First-principles data

At the r2SCAN shifted to the HSE06 gap level, Rb3NbF7 (Cm) shows a calculated optical absorption onset relative to E_g of 2.47 eV, a direct absorption onset at α = 10 μm⁻¹ of 7.92 eV, a direct optical absorption coefficient α at λ = 589 nm of 0.00 per μm and an ideal PCE at 0.5 μm absorber thickness (direct transitions only) of 0.7 %.
According to r2SCAN meta-GGA, MgGaAlO4 (Imma) has a shear modulus μ of 115 GPa, a tensile modulus of 291 GPa, a Poisson ratio (ν) of 0.26, a crystal density of 4.55 g/cc, a bulk modulus B of 204 GPa and a universal elastic anisotropy index of 0.53.
At the r2SCAN meta-GGA level, LiCdInO3 (P21/m) shows a hole effective mass along the b axis of 0.75 m_0, a hole effective mass at 15° from [101] of 3.2 m_0 and an effective hole mass m_h parallel to [10−1] of 29 m_0.
At the r2SCAN meta-GGA level, La2Ni3CuP4 (P-4m2) shows a bare intraband plasma frequency ħω_p of 3.30 eV, a lowest bare plasma energy over all polarisations of 2.61 eV, a lowest bulk plasmon energy of 16.38 eV, a solar absorptance of an opaque sample of 49 %, a visible transmittance T_vis at a film thickness of 10 nm of 30 % and a hyperbolic window width of 0.00 eV.
At the r2SCAN+rVV10 shifted to the HSE06 gap level, Ca5Sb2As2 (Cmce) shows a calculated optical absorption onset relative to E_g of 0.46 eV, a direct absorption onset at α = 10 μm⁻¹ of 2.46 eV, a direct optical absorption coefficient α at λ = 589 nm of 3.6 per μm and an ideal PCE at 0.5 μm absorber thickness (direct transitions only) of 16.8 %.
At the r2SCAN meta-GGA level, La3Ru2Ga9 (Immm) shows a shortest Ga–Ga distance of 2.58 Å, a shortest Ru–Ga bond length of 2.61 Å, a shortest La–Ru bond length of 3.08 Å and a shortest La–Ga bond length of 3.15 Å.
At the r2SCAN+rVV10 level, Cs2AgYI6 (Fm-3m) shows a principal EFG component V_zz at the Cs site of 0.00 ×10²¹ V/m², a principal EFG component V_zz at the Ag site of 0.00 ×10²¹ V/m², a principal EFG component V_zz at the Y site of 0.00 ×10²¹ V/m², a principal EFG component V_zz at the I site of 21.9 ×10²¹ V/m², an EFG asymmetry parameter η at the I site of 0.00 and an I quadrupolar coupling magnitude of 364 MHz.
According to r2SCAN meta-GGA, YZn3Sb3 (P6_3/mmc) has a r2SCAN band gap without spin-orbit coupling of 0.07 eV.
According to r2SCAN meta-GGA, SmNiGe3 (Cmmm) has an enthalpy of formation of -0.63 eV per atom.
According to r2SCAN+rVV10, NaLa4Se5 (I4/m) has a reflectivity for light of wavelength 450 nm of 11 %, a reflectivity for light of wavelength 550 nm of 17 %, a reflectivity for light of wavelength 633 nm of 11 % and a reflectivity for light of wavelength 650 nm of 10 %.
At the r2SCAN+rVV10 level, La4GeTeSe2 (P2/m) shows a DOS at the Fermi level of 0.40 per eV per atom.
According to r2SCAN meta-GGA, LaNi3Ga4 (P4/mmm) has a mean La Bader volume of 21.0 Å3, a mean Ni Bader volume of 15.7 Å3 and a mean Ga Bader volume of 15.6 Å3.